At the HSE06 on r2SCAN geometries level, an O atom (bonded to 4 Zn; 2.69 Å from the defect) at interstitial H (charge -1; as H on metal; nearest metals Zn at 1.7 Å, Zn at 1.7 Å, In at 2.8 Å, Ga at 3.0 Å and Zn at 3.4 Å) in amorphous mixed oxide of indium, gallium and zinc in the atomic proportions 1:1:4 (remark: such values missed their lab check; a learned potential made the glass; usually not the lowest form at this charge; the sign means little, as η is near 1) shows a C_Q (e²qQ/h) of ¹⁷O of 2.04 MHz.
At the r2SCAN+rVV10 level, a rearranged form of fluorinated rutile TiO2(110), with terminal F and bridging F, after replacing 5.2 O per nm² by 2 F each (1.15 nm² slab cell) (remark: a rebuilt layer, which a real surface needn't reach; sensitive to the slab's thickness) shows an avg. Bader partial charge prior to modification, surface Ti binding 1 added F of 2.38 e, a mean QTAIM (Bader) atomic charge of surface Ti in the modified surface, 1 added F attached of 2.42 e, a mean bond length before surface modification of the Ti–F and Ti–O backbonds that stay unbroken (surface Ti that binds 1 of the added F atoms) of 1.963 angstrom and a mean interatomic distance along the retained back-bonds between surface Ti bound to 1 newly introduced F and its F and O neighbours, following modification of 1.932 angstrom.
According to GGA-PBEsol, a SrTiO3–CaZrO3 perovskite superlattice with (111) orientation (3 and 1 cation planes in turn, stress-free, space group R3, pseudocubic axes a ≤ b ≤ c, single domain at 0 K and fixed strain) (remark: the same calculation in r2SCAN+rVV10 missed its lab check; the cell is polar, so this may be a frozen ferroelectric's response; omits the quantum motion that keeps real SrTiO3 non-polar) has a k value normal to the layers between fields of ±1 MV/cm of 63.8, a polarization induced by 1 MV/cm (normal to the layers, in the stiffer sense) of 4.82 μC/cm², an energy density stored at 1 MV/cm (normal to the layers, in the stiffer sense) of 2.33 J/cm³, a polarization induced by 1 MV/cm (normal to the layers, in the softer sense) of 6.31 μC/cm² and an energy density stored at 1 MV/cm (normal to the layers, in the softer sense) of 3.34 J/cm³.
At the detailed balance with unit sticking on r2SCAN+rVV10//rev-vdW-DF2 level, CH3CH2CH3 adsorbed on Si-terminated NiSi2(111) (remark: the same calculation in rev-vdW-DF2 missed its lab check on binding energies) shows a log10 of the rate constant for desorption in s⁻¹ at 200 °C of 12.5, a log10 of the rate constant for desorption in s⁻¹ at 300 °C of 12.9 and a log10 of the rate constant for desorption in s⁻¹ at 400 °C of 13.1.